YCu3Zn2 in P6/mmm, hexagonal, element: Y | PET-MAD, harmonic, on a structure that the potential relaxed and DFT didn't | rms displacement of Y along one axis at 298 K from a machine-learned potential 0.109 Å